Calculated properties

Within r2SCAN with a full core hole, an O atom (neighbours Ga at 1.85 Å (which has 4 O), Zn at 2.04 Å (4 O), In at 2.11 Å (5 O), Zn at 2.26 Å (4 O); 3.52 Å from the defect) at an O vacancy (charge +2; the missing O was bonded to 1 In, 1 Ga and 1 Zn; nearest metals Ga at 1.8 Å, Zn at 2.1 Å, In at 2.4 Å, Zn at 3.3 Å and In at 3.4 Å) in amorphous In-Ga-Zn-O (In:Ga:Zn = 5:1:3) (smeared by 1 eV, energy axis anchored to the peak position measured for ZnO) (remark: not checked against measurements; a learned potential made the glass) is found to have an O K-edge σ_abs at peak 1 of 4 of 1.06 Mb, an O K-edge XAS peak cross-section (peak 2 of 4) of 1.06 Mb, an O K-edge XAS peak height (absolute cross section, 3rd of 4 peaks) of 0.48 Mb and an O K-edge XAS intensity at the top of peak 4 of 4 (as a cross section) of 0.42 Mb.
Within LAK with a full core hole on r2SCAN geometries, an O atom (neighbours Ga at 1.89 Å (which has 4 O), Ga at 1.93 Å (4 O), In at 2.17 Å (5 O), In at 2.56 Å (5 O); 1.69 Å from the defect) at an O vacancy (charge +2; the missing O was bonded to 3 In and 1 Ga; nearest metals In at 2.1 Å, Ga at 2.1 Å, In at 2.4 Å, In at 2.7 Å and Ga at 3.1 Å) in amorphous In-Ga oxide (In:Ga = 2:1) (1 eV broadening, energy scale calibrated to ZnO's measured peak) (remark: not checked against measurements; a learned potential made the glass) is found to have an O K-edge σ_abs at peak 1 of 3 of 1.51 Mb, an O K-edge XAS peak cross-section (peak 2 of 3) of 0.86 Mb and an O K-edge XAS peak height (absolute cross section, 3rd of 3 peaks) of 0.50 Mb.
Within r2SCAN with a full core hole, the mean spectrum of 8 random O atoms in amorphous In-Ga-Zn oxide (In:Ga:Zn = 3:1:2) (defect-free, quenched sample 5, 1 eV broadening, energy scale calibrated to ZnO's measured peak) (remark: not checked against measurements; a learned potential made the glass) is found to have an O K-edge XAS cross section at the maximum of the sole peak of 0.93 Mb.
The mean spectrum of 8 random O atoms in amorphous In-Zn oxide (In:Zn = 1:5) (defect-free, quenched sample 6, 1 eV broadening, energy scale calibrated to ZnO's measured peak) was studied in LAK with a full core hole on r2SCAN geometries (remark: not checked against measurements; a learned potential made the glass), where its O K-edge σ_abs at peak 1 of 2 equals 0.85 Mb and its O K-edge XAS peak cross-section (peak 2 of 2) equals 0.66 Mb.
Within LAK with a full core hole on r2SCAN geometries, the mean spectrum of 8 random O atoms in amorphous In-Ga-Zn-O (In:Ga:Zn = 2:1:3) (defect-free, melt-quenched sample 7, broadened by 1 eV, energy scale aligned to the experimental peak of ZnO) (remark: not checked against measurements; a learned potential made the glass) is found to have an O K-edge XAS cross section at the maximum of the sole peak of 0.92 Mb.
An O atom (of a hydroxyl; neighbours In at 2.23 Å (which has 5 O), In at 2.25 Å (5 O), In at 2.29 Å (6 O); H at 0.993 Å; 0.99 Å from the defect) at interstitial H (charge +1; as a hydroxyl; nearest metals Zn at 2.3 Å, In at 2.6 Å, In at 2.7 Å, In at 2.8 Å and In at 3.0 Å) in amorphous In-Zn oxide (In:Zn = 2:1) (1 eV broadening, energy scale calibrated to ZnO's measured peak) was studied in r2SCAN with a full core hole (remark: not checked against measurements; a learned potential made the glass), where its O K-edge σ_abs at peak 1 of 2 equals 0.84 Mb and its O K-edge XAS peak cross-section (peak 2 of 2) equals 1.30 Mb.
An O atom (neighbours Zn at 1.97 Å (which has 3 O), Zn at 1.98 Å (4 O), Zn at 1.98 Å (3 O), Zn at 1.98 Å (4 O); 2.65 Å from the defect) at an O vacancy (charge 0; the missing O was bonded to 4 Zn; nearest metals Zn at 1.5 Å, Zn at 1.8 Å, Zn at 1.9 Å, Zn at 2.5 Å and Zn at 3.3 Å) in Ga-Zn-O in the amorphous phase (Ga:Zn at. ratio 1:5) (smeared by 1 eV, energy axis anchored to the peak position measured for ZnO) was studied in r2SCAN with half a core hole (remark: not checked against measurements; a learned potential made the glass), where its O K-edge σ_abs at peak 1 of 4 equals 0.83 Mb, its O K-edge XAS peak cross-section (peak 2 of 4) equals 1.13 Mb, its O K-edge XAS peak height (absolute cross section, 3rd of 4 peaks) equals 0.63 Mb and its O K-edge XAS intensity at the top of peak 4 of 4 (as a cross section) equals 0.51 Mb.
An O atom (neighbours Ga at 1.79 Å (which has 4 O), Ga at 1.84 Å (4 O)) in amorphous Ga2O3 (defect-free, quenched sample 6, 1 eV broadening, energy scale calibrated to ZnO's measured peak) was studied in r2SCAN with a full core hole (remark: not checked against measurements; a learned potential made the glass), where its O K-edge XAS cross section at the maximum of the sole peak equals 1.00 Mb.
An O atom (neighbours Ga at 1.86 Å (which has 4 O), Ga at 1.90 Å (4 O), Zn at 2.10 Å (4 O)) in a-InGaZnO4 model prepared by cooling at 270 K/ps (defect-free, melt-quenched sample 8, broadened by 1 eV, energy scale aligned to the experimental peak of ZnO) was studied in LAK with a full core hole on r2SCAN geometries (remark: not checked against measurements; a learned potential made the glass), where its O K-edge σ_abs at peak 1 of 2 equals 1.03 Mb and its O K-edge XAS peak cross-section (peak 2 of 2) equals 1.05 Mb.
Within r2SCAN with half a core hole, an O atom (neighbours Ga at 1.82 Å (which has 4 O), Ga at 1.87 Å (5 O), Ga at 2.01 Å (5 O)) in In-Ga-O in the amorphous phase (In:Ga at. ratio 1:5) (defect-free, melt-quenched sample 2, broadened by 1 eV, energy scale aligned to the experimental peak of ZnO) (remark: not checked against measurements; a learned potential made the glass) is found to have an O K-edge σ_abs at peak 1 of 3 of 1.10 Mb, an O K-edge XAS peak cross-section (peak 2 of 3) of 1.21 Mb and an O K-edge XAS peak height (absolute cross section, 3rd of 3 peaks) of 0.48 Mb.
An O atom (neighbours Ga at 1.88 Å (which has 4 O), Ga at 1.88 Å (5 O), Ga at 2.05 Å (6 O)) in Ga-Zn-O in the amorphous phase (Ga:Zn at. ratio 5:1) (defect-free, quenched sample 2, rearranged to a lower-energy structure, broadened by 1 eV, energy axis aligned to the experimental ZnO peak) was studied in r2SCAN with half a core hole (remark: not checked against measurements; a learned potential made the glass), where its O K-edge σ_abs at peak 1 of 2 equals 1.21 Mb and its O K-edge XAS peak cross-section (peak 2 of 2) equals 0.41 Mb.
An O atom (neighbours Ga at 1.89 Å (which has 5 O), In at 2.11 Å (5 O), In at 2.14 Å (5 O), In at 2.36 Å (6 O)) in amorphous In-Ga oxide (In:Ga = 1:2) (defect-free, quenched sample 4, 1 eV broadening, energy scale calibrated to ZnO's measured peak) was studied in r2SCAN with a full core hole (remark: not checked against measurements; a learned potential made the glass), where its O K-edge σ_abs at peak 1 of 3 equals 0.94 Mb, its O K-edge XAS peak cross-section (peak 2 of 3) equals 0.83 Mb and its O K-edge XAS peak height (absolute cross section, 3rd of 3 peaks) equals 0.42 Mb.